Simulation summary

Formula	Symmetry	Method	Result
orthorhombic Br₆I₈Pt₇	Cmce	r2SCAN+rVV10	phonon mean free path at 50% cumulative lattice thermal conductivity at 300 K (BTE, r2SCAN) 25.0 nm; four-phonon scattering rate of heat-carrying phonons normalized to their total rate at 300 K (Boltzmann equation, r2SCAN functional) 8.3 %
orthorhombic BrIPd	P2₁2₁2₁	an optimally tuned hybrid (PBE-based, with a spin-orbit correction)	calculated direct–fundamental bandgap difference (optimally tuned hybrid functional) 0.03 eV